First-principles data

Formula, Space group, Case, Method, Remark, Result
trigonal SrMgCu2Si2, "P-3m1, trigonal", "neutral copper on the magnesium site, 24-atom supercell, referenced to the pure elements", HSE06 hybrid DFT, doubtful: it includes the strain energy of another functional's geometry, formation energy E_f 0.7 eV
rhombohedral MgCN2 (magnesium cyanamide), "R-3m, rhombohedral", "substitutional cobalt on the magnesium site, on 1 of 16 sublattice sites", AM05, -, net spin magnetisation per cell 3 μB; maximum spin magnetic moment on a single atom 2.438 μB